* HfGeTe₄ [Pmn2₁, #31]: HSE06+D3 computed least direct gap 1.04 eV, density 7.29 g/cm³, energy above competing phases 41 meV/atom; vs measured: HfGeTe4 (orthorhombic, Cmc21): density 7.35 g/cm³ (113 K, X-ray density)
* YZrGe₂ [Amm2, #38]: DFT (PBE) density 6.50 g/cm³, energy above competing phases 44 meV/atom, cohesive energy 5.28 eV/atom, states at Fermi level 0.40 per eV per atom